Simulation summary

Task: estimate the MACE-MPA-0 (machine-learned potential) result for ZrAuCu [I4mm].
Answer: lowest optical phonon at the zone centre (negative if imaginary) 123.8 cm⁻¹

Q: What does AM05 give for ScNbGe [P4/nmm]?
A: The lowest optical phonon at the zone centre (negative if imaginary) is 125.9 cm⁻¹.

Task: estimate the DFT-PBEsol result for LaBrI2 [P21/m].
Answer: lowest optical phonon at the zone centre (negative if imaginary) 58.49 cm⁻¹

Q: What does DFT-PBEsol give for PtAu3In2 [C2/m]?
A: The lowest optical phonon at the zone centre (negative if imaginary) is 32.32 cm⁻¹.

Task: estimate the DFT-PBEsol result for MoCo2 [Cmcm].
Answer: lowest optical phonon at the zone centre (negative if imaginary) 127.1 cm⁻¹

Task: estimate the PET-MAD-S 1.6 (machine-learned potential) result for Sn5SSe4 [I4/mmm].
Answer: lowest optical phonon at the zone centre (negative if imaginary) -101.6 cm⁻¹

Q: What does PET-OMat-S (machine-learned potential) give for La2Sc2Sb2P [I4/mmm]?
A: The lowest optical phonon at the zone centre (negative if imaginary) is 58.98 cm⁻¹.

Q: What does SevenNet-0 (machine-learned potential) give for Sc2Zr2N3 [C2/m]?
A: The lowest optical phonon at the zone centre (negative if imaginary) is 127.8 cm⁻¹.